Crystal  Symmetry  Method  Remark  Result
tetragonal Ni$_2$Mo$_2$Si$_3$Ge  P4mm, tetragonal  PET-OMat-S (machine-learned potential)  without LO-TO splitting  highest optical phonon frequency at Γ 315 cm-1
Sr2SeI2  R-3m  r2SCAN+D3(BJ)  -  theoretical smallest valence-to-conduction band gap at the same k-point 3.915 eV